1. the gas-phase oxidative addition Ru(CH2CHCHCH2)(CO)2 + HBr → RuH(CH2CHCHCH2)Br(CO)2: ωB97X-D3(BJ) (remark: a species has a lower, rearranged form) entropy of reaction at 298 K and 1 bar -145.2 J/(mol K), ZPE contribution to the enthalpy of reaction 10.7 kJ mol⁻¹
2. gas-phase insertion NbH3Cp2 + SiCl2 → NbH2(SiHCl2)Cp2: ωB97X-D3(BJ) entropy of reaction at 298 K and 1 bar -182.5 J/(mol K), ZPE contribution to the enthalpy of reaction 11.0 kJ mol⁻¹
3. gas-phase ligand exchange Ti(N(CH3)2)2Cl2 + AlCl3 → Ti(N(CH3)2)Cl3 + Al(N(CH3)2)Cl2: ωB97X-D3(BJ) entropy of reaction at 298 K and 1 bar 2.1 J/(mol K), ZPE contribution to the enthalpy of reaction 1.7 kJ mol⁻¹
4. protolysis reaction InF3(g) + (CH3)2NNH2(g) → In(CH3N(CH3)NH)F2(g) + HF(g): ωB97X-D3(BJ) entropy of reaction at 298 K and 1 bar -19.5 J/(mol K), ZPE contribution to the enthalpy of reaction -8.7 kJ mol⁻¹